Calculated properties

Formula & Space group & Theory & Remark & Theoretical band gap with spin-orbit coupling [eV] \\
\hline
orthorhombic Bi₂HgBaK₂ & Pmc2₁ & r2SCAN+rVV10 & - & 0.00 \\
tetragonal Zn₂PtNi & P4/mmm & r2SCAN & - & 0.00 \\
TaV6W5 & Immm & r2SCAN & - & 0.00 \\
monoclinic Zn₄PtRh & C2/m & r2SCAN & - & 0.00 \\
L12 ScPt3 & Pm-3m & r2SCAN & - & 0.00 \\
monoclinic BiAu₂BaSb & P2₁/m & HSE06 & - & 0.00 \\
Pd3Pt2Cu4 & C2/m & r2SCAN & - & 0.00 \\
orthorhombic Bi₂Sn₂Sc₅ & Cmce & r2SCAN & - & 0.00 \\
monoclinic Y₂Dy₂BICl₄ & C2/m & r2SCAN+rVV10 & 4f levels left out & 0.00 \\
tetragonal TlRbBr₂Cl & I4/mcm & HSE06 & - & 0.00 \\
rhombohedral Sn₂SbAs & R3m & HSE06 & - & 0.00 \\
tetragonal AuVSc₂N & P4/mmm & r2SCAN & - & 0.00 \\
Fr2YbInI6 & Fm-3m & r2SCAN+rVV10 & - & 0.00 \\
trigonal CrMn₃Te₄ & P3̄m1 & r2SCAN & - & 0.00 \\
tetragonal Ga₃Pt₄MgBa₂ & P4̄m2 & r2SCAN & - & 0.00 \\
hexagonal In₃IrSr₃Ge₂ & P6̄2m & r2SCAN & - & 0.00 \\